Y2Ni4Ge2SbAs [Amm2]; MS-B86bl; V/N 16.8 Å³ per atom
Zn2Si2PSb3 [C2]; PBEsol0+SOC (remark: without LO-TO splitting); top zone-centre optical mode 456 cm^-1
K2SnZn2Te4 [C2/m]; HISS; calculated min. direct gap 1.518 eV; harmonic mean of the directional hole effective masses 0.533 m0
YFe2GeSi [I4mm]; HISS (remark: doubtful: it relaxed to a cell whose proportions differ from the given one's by over 8%; without LO-TO splitting); top zone-centre optical mode 390 cm^-1
Ag3SO4F [P-43m], under an applied pressure of 16 GPa; DFT (r2SCAN); calculated energy gap 1.16 eV
Ga5PAs3Sb [R3m]; hybrid DFT (HSE06); calculated min. direct gap 0.511 eV
SrCa4CdSe6 [C2/m], (010)-plane biaxial strain: -3.6%; DFT (r2SCAN); distance from Se to its farthest first-shell neighbor 3.032 Å; out-of-plane strain normal to (010) 2.872 %
SrAuSn3 [I4mm]; DFT (PBEsol) (remark: without LO-TO splitting); top zone-centre optical mode 174 cm^-1
Rb2MgZn2Se4 [C2/m]; r2SCAN+D4; electron effective mass m* 0.22 m0
Sc2ZrSe4 [Cmmm]; MS1; formation energy per atom -1.65 eV/atom
Au3InAl2 [P4/mmm]; optB88-vdW; D(E) averaged from about 0.2 eV below to about 0.2 eV above EF 0.361 states/eV per atom
Na3SeO4F [P-43m]; DFT (PBEsol); frequency of the lowest Γ-point optical mode (negative values denote imaginary frequencies) 111.6 cm^-1; relative permittivity εr (electronic contribution, averaged over directions) 2.421; mean long-wavelength refractive index 1.556; refractive index difference ne − no 0.000
BeHg2ZnTe4 [Pmm2]; GW (G₀W₀@r2SCAN); calculated energy gap 1.26 eV
Hf3Bi [Pm-3n]; WC (remark: without LO-TO splitting); top zone-centre optical mode 192 cm^-1
Rb2TeO2F4 [I4/m], -0.8% [001] uniaxial strain; MS-PBEl; V/N 21.4 Å³ per atom
MgP2O6 [P-31m], on the lattice of MgAs2O6; hybrid DFT (HSE06); frequency of the lowest Γ-point optical mode (negative values denote imaginary frequencies) 174.7 cm^-1